DFT results

Ba2Ga3Ge5 in P-4m2 was studied in DFT (r2SCAN), where its ΔHf equals -0.35 eV/atom. Within DFT (r2SCAN), YPd4In2Al in R-3m is found to have a 450 nm reflectance of 40 %, a 550 nm reflectance of 41 %, a 633 nm reflectance of 67 % and a 650 nm reflectance of 69 %. The 99Ru Mössbauer spectrum of NiRuZnAl in Pmmm was studied in DFT (r2SCAN), where its Ru IS vs. Ru metal equals -0.46 mm/s, its Ru quadrupole coupling constant equals -0.21 mm/s, its main component Vzz of the EFG tensor at Ru equals -2.66 ×10²¹ V/m² and its Ru-site field-gradient asymmetry parameter equals 0.59. Pd7InTe2 in I4/mmm was studied in DFT (r2SCAN), where its Pd 4d partial density of states at the Fermi level per eV per Pd atom equals 0.39, its In 5s partial density of states at the Fermi level per eV per In atom equals 0.033, its In 5p partial density of states at the Fermi level per eV per In atom equals 0.10, its Te 5s partial density of states at the Fermi level per eV per Te atom equals 0.028 and its Te 5p partial density of states at the Fermi level per eV per Te atom equals 0.69. C12H14N4O4Zn in C2/c was studied in r2SCAN+SOC, where its spin splitting ΔEVB equals 0.00 meV, its spin-splitting parameter α of the valence band equals 0.00 eV Å, its energy separation of the spin-split conduction bands equals 0.00 meV and its linear spin-splitting coefficient of the conduction band equals 0.00 eV Å. BaNi2Al5 in Immm was studied in DFT (r2SCAN), where its dNN(Ni–Al) equals 2.29 Å and its dNN(Ba–Ni) equals 3.46 Å. Within DFT (r2SCAN), SrCa2Ag2Ge2 in R-3m is found to have an unscreened plasma frequency of 1.10 eV, a vF,rms of 3.08 ×10⁵ m/s, a λ × ρ0 of 134 ×10⁻¹⁶ Ω m², a lowest free-carrier plasma energy of 1.01 eV, a ħω_p (max) of 1.14 eV and a ρλ along the most favorable axis of 126 ×10⁻¹⁶ Ω m². RbNa2Ge2Br7 in Imm2 was studied in r2SCAN+rVV10, where its number of electrons in occupied 4p states per Rb atom equals 6.0, its Rb 4p-band center vs. VBM (occupied states) equals -10.87 eV, its number of electrons in occupied 4s states per Ge atom equals 1.9, its Ge 4s-band center vs. VBM (occupied states) equals -6.82 eV, its number of electrons in occupied 4p states per Ge atom equals 1.7 and its number of electrons in occupied 4p states per Br atom equals 5.5.